[r2SCAN+rVV10] rearranged form of bare C54-TiSi₂(001), after adsorbing 5.1 O per nm², 1.57 nm² cell (remark: a rebuilt layer, which a real surface needn't reach; from a provisional projection): mean ICOHP of the intact back bonds to Si, Ti before the modification (surface Si bonded to 1 O of the added atoms) = -3.04 eV, mean ICOHP of the intact back bonds to Si, Ti after the modification (surface Si bonded to 1 O of the added atoms) = -2.42 eV